DFT results

Compound  Case  Theory  Remark  Thermodynamic transition level ε(+1/0) relative to the valence band maximum of amorphous La2O3 [eV]
O vacancy in the vicinity of the a-SiO2/a-La2O3 interface  2.4 Å from interface 1 in a-La2O3, coordinated by 3 La  r²SCAN  one site in one model; the glass itself may hold the carrier; the same calculation in HSE06 missed its lab check  3.18